Computed values

DFT-r2SCAN gives Sr2PdAg (P4/mmm) an E$_f$ of -0.40 eV/atom.

DFT-PBEsol gives K$_3$Ag$_3$As$_2$ (R$\bar{3}$m) an E$_f$ of -0.33 eV/atom.

DFT-PBEsol gives CsSnPBr6 (P312) an atomic volume of 39.3 Å3/atom.

DFT-PBEsol predicts that Mg$_3$HgS$_3$Se (Amm2) has an average electron effective mass of 0.18 m_e.

MACE-MPA-0 (machine-learned potential) gives uranium diantimonide (P4/nmm) an E$_f$ of -0.25 eV/atom. When it is measured, the formation enthalpy is -0.608 eV/atom (298 K).

DFT-r2SCAN predicts that CdAl$_4$SbAs$_3$Se (Pm) (+0.75% biaxial strain in the (100) plane) has an average electron effective mass of 0.13 m_e.

DFT-PBEsol gives VCo4Ga3 (Cmcm) an E$_f$ of -0.32 eV/atom.

MACE-MPA-0 (machine-learned potential) predicts that In3GaP2Sb2 (Pm) (remark: without LO-TO splitting) has a highest phonon wavenumber at q = 0 (without LO–TO splitting) of 288 cm⁻¹.

SCAN gives Ba$_4$SnF$_{10}$ (I4/m) (remark: doubtful: it includes the strain energy of another functional's geometry) an E$_f$ of -3.82 eV/atom.

MS2 gives a sheet of SnS2 an ionization energy of 7.06 eV.

DFT (LDA) predicts that KNp2Te6 (Immm) has a density of states N(E) averaged over approximately E$_F$ ± 0.2 eV of 2.269 states/eV per atom, a spin polarization near the Fermi level of 94.38 % and a maximum site-projected spin moment of 3.326 μ_B.

DFT-HSE06 gives RbCrI$_3$ (C2/m) a net magnetic moment μ of 0.80 μ_B/atom.

DFT (LDA) gives RhPdP (P4/nmm) an E$_f$ of -0.65 eV/atom.

TM gives AgYPo$_2$ (R$\bar{3}$m) a hole eff. mass (directional harmonic avg.) of 0.173 m_e.

DFT-r2SCAN predicts that Ca$_8$Co (Fm$\bar{3}$m) (+0.75% uniaxial strain along [110]) has a density of 1.816 g/cm³, an average distance from each atom to its closest neighbor of 2.979 Å, a shortest Ca nearest-neighbour distance of 2.702 Å, a longest Ca bond length in the first coordination shell of 3.969 Å and a mean lateral strain ε$_{lat}$ of -0.178 %.

LAK gives Ba2CoAuN (P4/mmm) (remark: doubtful: it includes the strain energy of another functional's geometry) an E$_f$ of -0.51 eV/atom.

DFT-HSE06 gives dimanganese nitride (P$\bar{3}$1m) a net magnetic moment μ of 3.00 μ_B/atom.

DFT-PBEsol predicts that Ru$_2$RhNi$_2$Ga$_5$ (R$\bar{3}$m) (+1% uniaxial strain along [0001]) has a reflectivity R(λ = 589 nm) of 47.74 %, a refractive index at 589 nm of 2.889, an Im(ñ) at 589 nm of 2.644, a refractive index at 193 nm of 2.467 and an Im(ñ) at 193 nm of 2.490.

DFT-PBEsol gives Ba$_5$Sb$_2$OSe (P4/mmm) an average electron effective mass of 0.19 m_e.

DFT-HSE06 predicts that Si$_3$GeC$_4$ (Amm2) (at 6 GPa) has a calculated lowest direct band-gap energy E$_{dir}$ of 3.566 eV.

r2SCAN+rVV10 predicts that C$_4$H$_{12}$Cl$_2$CoN$_{20}$ (P4nc) (at 8 GPa) (remark: doubtful) has a hole eff. mass (directional harmonic avg.) of 1.110 m_e.

PET-MAD-S 1.6 (machine-learned potential) predicts that V$_2$Nb$_2$C$_3$ (C2/m) (remark: without LO-TO splitting) has a highest phonon wavenumber at q = 0 (without LO–TO splitting) of 690 cm⁻¹.

DFT-r2SCAN gives Nb$_5$Pd (Cmmm) a lattice parameter along the a axis of 4.657 Å, a lattice parameter b of 13.50 Å, a length of lattice vector c of 3.317 Å, a density of 9.096 g/cm³ and an average distance from each atom to its closest neighbor of 2.785 Å.

DFT-PBEsol gives Mg$_2$GdPd (I4/mmm) a net magnetic moment μ of 0.00 μ_B/atom.